DFT results

Al0.67Sc0.33N (wurtzite), B content 16.7% of cation sites ((0001)-oriented film at +1% biaxial strain, single Al24Sc16B8N48 special quasirandom structure) was studied in HSE06 on r2SCAN+rVV10 geometries (remark: this method missed its lab check), where its calculated band gap (counting any defect levels) equals 3.19 eV. wurtzite Al0.75Sc0.25N with As on 4.17% of the anion sites (stress-free, one quasi-random Al36Sc12N46As2 cell) was studied in DFT-HSE06 (remark: this method missed its lab check), where its calculated band gap (counting any defect levels) equals 3.62 eV. Ca-doped polar orthorhombic HfO2 (Pca2₁) with Ca on 3.12% of cation sites and charge-compensating vacancies on 1.56% of O sites ((111)-oriented film at +3% biaxial strain, single Hf31CaO63 special quasirandom structure) was studied in HSE06 on r2SCAN+rVV10 geometries (remark: not checked against measurements), where its calculated band gap (counting any defect levels) equals 5.29 eV. hexagonal wurtzite BeO (fully relaxed cell) was studied in DFT-r2SCAN (remark: the same calculation in HSE06 missed its lab check), where its calculated band gap equals 8.56 eV. Within HSE06 on r2SCAN+rVV10 geometries, Ruddlesden-Popper Sr4Ti3O10 ((001) film clamped to the lattice of SrRuO3, space group I4/mmm) (remark: not checked against measurements) is found to have a calculated band gap of 3.39 eV. Within DFT-PBEsol, w-ZnO with 25% Mg on the cation sublattice, ordered as complete columns parallel to c (Zn36Mg12O48 periodic cell, no epitaxial constraint, relaxed lattice) (remark: the same calculation in HSE06 missed its lab check) is found to have a calculated band gap (counting any defect levels) of 1.27 eV. tetragonal (P42/nmc) ZrO2 with Ga on 12.5% of the cation sites and Nb on 12.5% of the cation sites (stress-free, one quasi-random Zr24Ga4Nb4O64 cell) was studied in HSE06 on r2SCAN+rVV10 geometries (remark: not checked against measurements; the tetragonal cell is distorted, and is tetragonal only on average), where its calculated band gap (counting any defect levels) equals 4.57 eV. aluminum and yttrium co-doped monoclinic ZrO2 (P21/c) on 6.25% and 6.25% of cation sites respectively, with 3.12% of O sites vacant for charge compensation (zero pressure, one Zr28Al2Y2O62 SQS) was studied in DFT-HSE06 (remark: not checked against measurements), where its calculated band gap (counting any defect levels) equals 5.19 eV. Within DFT-HSE06, monoclinic (P21/c) HfO2 with Al on 3.12% of the cation sites, Gd on 3.12% of the cation sites and compensating vacancies on 1.56% of the O sites (stress-free, one quasi-random Hf30AlGdO63 cell) (remark: not checked against measurements; 4f levels left out) is found to have a calculated band gap (counting any defect levels) of 5.57 eV. layered hexagonal (held flat) AlN with La on 25% of the cation sites (stress-free, one quasi-random Al36La12N48 cell) was studied in HSE06 on r2SCAN+rVV10 geometries (remark: this method missed its lab check), where its calculated band gap (counting any defect levels) equals 2.34 eV. wurtzite AlN with Zn on 12.5% of the cation sites and Sn on 12.5% of the cation sites (stress-free, one quasi-random Al36Zn6Sn6N48 cell) was studied in DFT-HSE06 (remark: this method missed its lab check), where its calculated band gap (counting any defect levels) equals 2.71 eV. 2D SnS (monolayer, SnS prototype) (ε_armchair = +4%, zigzag axis fixed, relaxed from a polar configuration) was studied in HSE06 on r2SCAN+rVV10 geometries (remark: not checked against measurements), where its calculated band gap equals 2.27 eV.